amorphous In-Ga-Zn oxide (In:Ga:Zn = 1:3:6), Zn atom (bonded to 4 O at 1.90 to 2.02 Å), defect-free, quenched sample 7 by LAK on r²SCAN geometries (remark: such values missed their lab check; a learned potential made the glass) → QCC C_Q for Zn-67 -15.7 MHz